At the optB88-vdW//rev-vdW-DF2 level, the reaction CH3C(CH)CHC(CH2)CH2* → CH3C(C)CHC(CH2)CH2* + H* on Ru(10-15) (remark: the same calculation in rev-vdW-DF2 missed its lab check) shows an activation barrier from the adsorbed reactant of 0.52 eV.

At the PBE0-D3(BJ)//ωB97X-D3(BJ) level, the gas-phase dissociative electron attachment e⁻ + MoO2ClBr → MoO2Br⁻ + Cl (remark: not checked against measurements; a ground state's spin is unsure) shows a thermochemical threshold energy at 0 K of 1.66 eV.

At the PBEsol level, vacancy-compensated Sc-doped Hf0.5Zr0.5O2 (monoclinic, P21/c) with 12.5% Sc on cation sites and 3.12% vacancies on O sites (clamped to the polar phase's (111) plane at +2% biaxial strain, in its own lowest orientation, one quasi-random Hf14Zr14Sc4O62 cell) (remark: not checked against measurements) shows a shortest edge of the pseudocubic cell of 4.961 Å, a middle edge of the pseudocubic cell of 5.104 Å and a longest edge of the pseudocubic cell of 5.309 Å.

According to PBEsol, Zr-substituted perovskite BaTiO3 (3 Zr on Ti sites per 8 formula units) (one quasi-random cell, stress-free, space group Cm, pseudocubic axes a ≤ b ≤ c, single domain at 0 K and fixed strain) (remark: the same calculation in r2SCAN+rVV10 missed its lab check; the cell is polar, so this may be a frozen ferroelectric's response) has a mean static permittivity of 54.3, a static permittivity along a of 60.1, a static permittivity along b of 51.4 and a static permittivity along c of 51.4.

According to rev-vdW-DF2, the decomposition of surface-bound CH3C(C)NH2 to surface-bound CH2C(C)NH2 and hydrogen adatom on Co(0001) (remark: this method missed its lab check; the program warned about an electronic state) has an activation barrier from the adsorbed reactant of 1.04 eV.

At the r²SCAN+rVV10//rev-vdW-DF2 level, the decomposition of surface-bound CH3CH to surface-bound CH3C and hydrogen adatom on Pt(111) (remark: not checked against measurements) shows a reaction energy (each species adsorbed separately) of -0.95 eV.

According to r²SCAN, substitutional Cl at the O site in a-InGaZnO with In:Ga:Zn = 2:1:1 (at an O site originally bonded to Ga at 1.84 Å, Zn at 1.86 Å, In at 2.14 Å) (remark: a learned potential made the glass; not checked against measurements; one site in one model; includes a lasting rearrangement of the glass) has a reaction energy of filling the O vacancy (negative if favourable) (from ½Cl2, charge 0 when empty and +1 when filled, Fermi level at the conduction band minimum) of -2.73 eV and a reaction energy of filling the O vacancy (negative if favourable) (from ½Cl2, charge +2 when empty and +1 when filled, Fermi level at the conduction band minimum) of -1.82 eV.

According to r²SCAN, the (111) ESF in cubic germanium (space group Fd-3m, no. 227) (repeated every 52 Å) (remark: not checked against measurements; a shift away from the gap comes only from the repetition) has a calculated band gap narrowing of 0.026 eV, a valence band edge relative to the perfect crystal's of 0.036 eV and a conduction band edge relative to the perfect crystal's of 0.011 eV.

According to optB86b-vdW, the H-MoSTe/WSe2 heterobilayer with AbA CaC stacking (top layer Te-Mo-S from the bottom up) (sites lettered from the bottom, anions in capitals, strained to a common lattice) (remark: not checked against measurements) has a valence band maximum relative to the vacuum above of -6.116 eV and a conduction band minimum relative to the vacuum above of -5.122 eV.

According to rev-vdW-DF2, the decomposition of surface-bound BHF to surface-bound BH and fluorine adatom on Mo(111) (remark: not checked against measurements) has a reaction energy (each species adsorbed separately) of -0.33 eV.

At the detailed balance with unit sticking on optB88-vdW//rev-vdW-DF2 level, Ni(tmeda)Cl2 adsorbed on Ni/Si-terminated NiSi(111) (tmeda: tetramethylethylenediamine) (remark: the same calculation in rev-vdW-DF2 missed its lab check on binding energies) shows a log10 of the desorption rate constant in s⁻¹ (200 °C) of -7.4, a log10 of the desorption rate constant in s⁻¹ (300 °C) of -3.2 and a log10 of the desorption rate constant in s⁻¹ (400 °C) of -0.3.

According to r²SCAN, C on Si's site near the interface of SiO2 on Si(001) (3.8 Å into the Si from interface 1) (remark: one site in one model; shallow levels aren't counted) has a stable charge across the gap of Si of 0.00 e.

At the r²SCAN+rVV10 level, one Pt atom on free-standing pristine monolayer 1T-SnS2 (remark: this method missed its lab check) shows a binding energy (at its deepest site, against the free atom, positive if bound) of 4.97 eV, an energy relative to the free atom (at the transition state for passing through) of -2.69 eV, an energy relative to bulk Pt (at its deepest site) of 1.14 eV and an energy relative to bulk Pt (at the transition state for passing through) of 3.42 eV.

According to ωB97M-V//ωB97X-D3(BJ), the gas-phase DEA reaction MoH4 + e⁻ → MoH3 + H⁻ (remark: not checked against measurements) has a thermochemical threshold energy at 0 K of 1.69 eV.

According to HSE06-D3(BJ)//r²SCAN+rVV10, the reaction [C2H5O]* + HfCl4 → Cl* + [C2H5O]HfCl3 at a full inhibitor layer of ethanol (bound by EtOH + OH* → C2H5O* + H2O; 5.6 per nm²), less one molecule per cell, on Cu2O(100) with 5.6 bridging OH per 100 Å² (model for the native oxide on copper) (1.43 nm² cell) (remark: not checked against measurements; in the adsorbed product the ligand only bridges to the surface; other bonds change too) has a reaction energy (from the separated reactants to the adsorbed products) of -0.47 eV.

At the r²SCAN with semicore states level, a Zn atom (bonded to 4 O at 1.96 to 2.12 Å) in a-InGaZnO4 obtained at a quenching rate of 3 K ps⁻¹ (defect-free, quenched sample 3) (remark: such values missed their lab check; a learned potential made the glass) shows a quadrupole coupling C_Q of ⁶⁷Zn of 27.0 MHz.